Simulation summary

r2SCAN meta-GGA predicts that the (100) surface plane of Y₂SiO₄(CO₃) [P1̄] (terminated by O over 2 O) has a theoretical gap at face of 5.23 eV.
r²SCAN+U gives the (001) surface plane of Cu₂NiO₃ [Pmmn] (terminated by Ni over O and 2 Cu) a theoretical gap at face of 0.95 eV.
r2SCAN meta-GGA gives the (112̄0) surface plane of BiAlF₆ [R3̄] (terminated by F over 2 F) a theoretical gap at face of 5.53 eV.
r2SCAN meta-GGA predicts that the (101) surface of CoGe [Pnma] (ending in Ge over Ge and 2 Co) has a theoretical gap at face of 0.00 eV.
r2SCAN meta-GGA gives the (011̄2) surface plane of stillwellite-type CaBPO₅ (terminated by BO₂ over O) a theoretical gap at face of 5.16 eV.
r²SCAN+rVV10 gives the (001) surface of YScTe3 [P21/m] (ending in Te over Y) a theoretical gap at face of 0.66 eV.
r2SCAN meta-GGA predicts that the (011) surface plane of Rh2O3(III)-type In₂O₃ (terminated by half a layer of O over In (out of In₂O), InO (out of In₂O), half a layer of O and In) has a theoretical gap at face of 1.34 eV.
r2SCAN meta-GGA predicts that the (101̄) surface plane of Sc₂(SeO₃)(SeO₄)(TeO₃) [P2₁/c] (terminated by half a layer of O over O, O, half a layer of O, 2 O, SeTe, O, Sc₂O₂, Se₂O₂, Sc₂O₂, O, SeTe, 2 O and 2 O) has a theoretical gap at face of 4.02 eV.
r2SCAN meta-GGA gives the (102) surface plane of LaVO₄ [P2₁/c] (terminated by 2 O (out of LaVO₄) over LaVO₂ (out of LaVO₄) and LaVO₄) a theoretical gap at face of 3.10 eV.
r2SCAN meta-GGA predicts that the (100) surface plane of triclinic Ca₅(AsO₄)₃F apatite (terminated by half a layer of Ca over 2 O, O and Ca₃As₃O₄F) has a theoretical gap at face of 5.06 eV.
r²SCAN+rVV10 predicts that the (100) surface plane of elpasolite Cs₂KTbCl₆ (terminated by half a layer of Cs over Cl) (remark: 4f levels left out) has a theoretical gap at face of 5.62 eV.
r2SCAN meta-GGA gives the (100) surface plane of half-Heusler ErPtSb (terminated by half a layer of Pt over ErSb) (remark: 4f levels left out) a theoretical gap at face of 0.00 eV.